Simulation summary

[r²SCAN+rVV10] Mg3CdTe4 in P-43m, anion: Te: energy of hydrolysis to H2Te = -0.59 eV per H₂O